DFT results

Compound & Space group & Method & Atomic volume [Å^3/atom] \\
\hline
ordered Ba$_{0.5}$Sr$_{0.5}$Te & P4/mmm & r2SCAN & 41 \\